First-principles data

Pca2_1 Hf0.5Zr0.5O2(001) ferroelectric capacitor with Si-terminated CoSi2(001) electrodes under short-circuit boundary conditions, 8 cation planes thick, ordered alloy, fluorite-type CoSi2 strained to fit the film, abrupt single-domain model, polarization counted from cubic fluorite, with 1/2 N added for each outermost cation at its top interface, polarized toward the top interface, planes counted from the interface that the polarization points away from; r²SCAN+rVV10 (remark: not checked against measurements; the electrode is strained by up to 5.1%); density of states at the Fermi level in cation plane 7 0.0016 per eV per cation; density of states at the Fermi level in cation plane 8 0.027 per eV per cation
bare AlN (10-10) substrate, surface N atom (bonded to 3 Al, and to Si of the adsorbate; 0.1 Å above the adsorbate-free surface's top heavy atom) beside intact adsorbed SiHCl3, 1.08 nm⁻² coverage; r²SCAN+rVV10 (remark: partly dissociated, with a bond stretched by over 18%; at best metastable, as a reacted form is lower); shortest bond length N-Al 1.94 Å; longest bond length N-Al 1.95 Å; bond length N-Si (to the adsorbate) 1.72 Å
AlF adsorbed on Al-terminated D023-ZrAl3(110); rev-vdW-DF2 (remark: this method missed its lab check on binding energies); harmonic free energy of adsorption at 10 Pa (200 °C) -0.51 eV; harmonic free energy of adsorption at 10 Pa (300 °C) -0.28 eV; harmonic free energy of adsorption at 10 Pa (400 °C) -0.06 eV
(NH2 + H)/Si(100)-(2×1) (one pair on each dimer, every NH2 on the same side of the row), etch step (*Si)2(*SiH)Si(NH2) + H2O(g) + H2O(g) → (*Si)2Si(NH2)(OH) + *SiH2 + H2O(g) (H2O breaking the Si-Si dimer bond, with a second H2O as the proton's relay), 1.18 nm² surface cell; transition-state theory on rev-vdW-DF2//r²SCAN+rVV10 (remark: r2SCAN+rVV10 missed its lab check on barriers; the saddle may be that of another motion); log10 of the rate constant of crossing the barrier in s⁻¹ (from the adsorbed state, 25 °C) -15.7; log10 of the rate constant of crossing the barrier in s⁻¹ (from the adsorbed state, 250 °C) -4.1; log10 of the rate constant of crossing the barrier in s⁻¹ (from the adsorbed state, 600 °C) 2.1